formula; symmetry; case; functional; remark; result
rhombohedral Ca₂PdSe; R-3m; -; LMBJ; -; electron band mass 0.14 m_0
triclinic Ge₃Se₄O₂; P1; (010) plane strained biaxially by +2.4%, remaining dimensions unchanged; HSE06; -; calculated electronic band gap 2.11 eV
rhombohedral ZnHgTi₂O₆; R3; uniaxial strain ∥ [0001]: -1.2%; HSE06; -; calculated lowest direct bandgap 4.117 eV
tetragonal CuIn₃As₂Se₂; P-4m2; -; LDA; doubtful: it includes the strain energy of another functional's geometry; formation energy from the elements -0.29 eV/atom